{"compound": "MAX-phase Nb2GaC", "system": "Al(Ga), on 1 of 8 sublattice sites", "method": "TM", "remark": "doubtful: it includes the strain energy of another functional's geometry", "substitution energy [eV]": 0.22}
{"compound": "Ru4Rh5", "space_group": "I4/mmm", "system": "Fe substituting for Rh (next to 8 Rh and 4 Ru), 1 in 15", "method": "DFT-PBEsol", "N(E) within ~0.4 eV of E_F [states/eV per atom]": 1.028, "near-E_F spin polarization [%]": -2.76, "net spin magnetic moment per cell [μ_B]": 1.591, "largest single-site spin moment (m_max) [μ_B]": 2.405}